| Compound | System | Method | Elastic strain energy [meV atom⁻¹] | Shear stress component [GPa] |
|---|---|---|---|---|
| chloromagnesite (magnesium dichloride) | +3.6% shear strain between [1-100] and [11-20] | optPBE-vdW | 2.431 | 0.947 |